Calculated properties

Calculations on ordered Sc3Zr0.5Ti0.5 (#25) with MACE-MPA-0 (machine-learned potential) yield a shear modulus (VRH average) of 42.09 GPa, an aggregate Young's modulus Y (VRH) of 101.3 GPa, a Poisson's ratio from the Hill-averaged bulk and shear moduli of 0.203, an isotropic aggregate VP of 5.490 km s⁻¹, a speed of sound (shear waves, polycrystal) of 3.350 km s⁻¹ and a Debye temperature from elastic constants of 389.4 K.

With r²SCAN+D3(BJ), we obtain for SiSSe (#6) a ΔE vs. Pmm2 order of -4.174 meV atom⁻¹.

Calculations on VZr2N3 (#71) (+1% [100] uniaxial strain, lateral dimensions fixed) with GGA-PBEsol yield a N(E) within ~0.2 eV of EF of 0.512 states/eV per atom, a spin polarization ratio near the Fermi energy of 26.44 %, a highest spin moment of any atom of 1.155 μ_B, a strain energy per atom of 1.474 meV atom⁻¹ and a uniaxial stress σ (positive in tension) of 4.388 GPa.

Calculations on ordered GaSe0.75S0.25 (#186) ([1-100] axis strained uniaxially by +2.4%) with r²SCAN+D3(BJ) yield a cell volume per atom of 24.0 Å^3/atom.

With r²SCAN, we obtain for AgNa2LiO2 (#139) (remark: doubtful) a hole effective mass mh* harmonically averaged over directions of 2.115 m0.

Calculations on CuCoTi4 (#123) (+1% equibiaxial strain in (110)) with r²SCAN+SOC yield a magnetic moment of 0.11 μ_B/atom.

With PET-OMat-S+D3(BJ) (machine-learned potential), we obtain for ordered ZrSnS2.5Se1.5 (#156) a cell volume per atom of 23.4 Å^3/atom.

With GGA-PBEsol, we obtain for SnSi5C6 (#146) ([0001] axis strained uniaxially by -2%) a cell volume per atom of 11.0 Å^3/atom.

Calculations on Al5GaP4As2 (#8) with LDA yield an E_form of -0.55 eV per atom.

With r²SCAN, we obtain for AlCuAgPt (#47) (+1.6% equibiaxial strain in (001)) a cell volume per atom of 14.6 Å^3/atom.

Calculations on Cu3MoS4 (#215) with HSE yield a highest spin moment of any atom of 0.775 μ_B.

With r²SCAN, we obtain for ZrK2F4Br2 (#139) a compression modulus of 19 GPa.